At the r2SCAN meta-GGA level, Ru3CaO12 [Cc] shows a density of 2.97 g/cm³, an energy above competing phases of 132 meV/atom, a cohesive energy of 4.47 eV/atom and a states at Fermi level of 0.52 per eV per atom.
At the r2SCAN meta-GGA level, Co4K10O9 [P1] shows a density of 2.94 g/cm³, an energy above competing phases of 11 meV/atom and a cohesive energy of 3.65 eV/atom.
At the r2SCAN meta-GGA level, Ti2InN [P63/mmc] (no spin) shows a density of 6.52 g/cm³, a cohesive energy of 5.35 eV/atom and a states at Fermi level of 0.543 per eV per atom. Measurements on Ti2InN (P63/mmc) find a density of 6.54 g/cm³ (theoretical density from lattice parameters).
At the r2SCAN meta-GGA level, Al4RhLi3 [Im-3m] shows a density of 3.48 g/cm³, an energy above competing phases of 102 meV/atom, a cohesive energy of 3.43 eV/atom and a states at Fermi level of 0.24 per eV per atom.